Calculated properties

DFT-PBEsol predicts that NiPd2Co in Pmm2, orthorhombic has a volume of 12.7 Å³ per atom.
DFT-PBE gives the neutral potassium vacancy (V_K) in KBBF (Be2KBO3F2) (36-atom simulation cell) a cell spin magnetic moment of 0.998 Bohr magnetons and a maximum atom-resolved spin moment of 0.105 Bohr magnetons.
DFT (LDA) gives a neutral native sulfur interstitial (S_i) in ordered MoS0.75Se1.25 in P3m1, trigonal (36-atom host supercell, chemical potentials taken from the elemental phases) (remark: doubtful: it includes the strain energy of another functional's geometry) a formation energy E_f of 0.66 eV.
DFT-PBEsol predicts that a neutral native sulfur interstitial (S_i) in ordered ZnS0.5Se0.5 in R3m, rhombohedral (28-atom simulation cell) has a max. displacement of host atoms of 0.993 angstrom.